First-principles data

compound; space group; theory; magnetic moment [μB/atom]
Hg₂Pd; Fm3̄m; PBEsol; 0.00
Zn₂TiO₄ (zinc orthotitanate); Cc; r2SCAN; 0.00
Ag₂Cd₅In₄Se₁₂; P2₁; r²SCAN+rVV10; 0.00
Ra2CuCd; Cmcm; r2SCAN; 0.00
Cd₃Y; Pm3̄m; PBE; 0.00
Br₆Hg₃Te₂Zr; P3̄m1; r²SCAN+rVV10; 0.00
Sc2Ti3C5; R-3m; r2SCAN; 0.00
CaGePb₂S₄; R3̄m; r2SCAN; 0.00
Pb₂S₃Sr; P3̄m1; r2SCAN; 0.00
Na3Ga3S4; C2/m; r2SCAN; 0.00
CSc₂Si₂Y₂; I4/mmm; r2SCAN; 0.00
CdTe (cadmium telluride); P6₄22; r²SCAN+rVV10; 0.00
Y2Pt2Pb; P4/mbm; r2SCAN; 0.00
InS₃Sc; R3̄; r²SCAN+rVV10; 0.00
Au₂MoTi₅; P4̄m2; r²SCAN+rVV10; 0.00
MgCl₂·2H₂O; C2/m; r²SCAN+rVV10; 0.00
KInO2; I-42d; r2SCAN; 0.00
KAgBi3; I4mm; r2SCAN; 0.00
orthorhombic PdS2; Pbca; r2SCAN; 0.00
P₂S₆Ti; Fdd2; r2SCAN; 0.00
BrLaN₂Th; P3m1; r2SCAN; 0.00
CsF₂ISn; Cm; r2SCAN; 0.00
BBr₂H₄Tl₃; P3m1; r2SCAN; 0.00
GeNiSe; Pca2₁; r²SCAN+rVV10; 0.00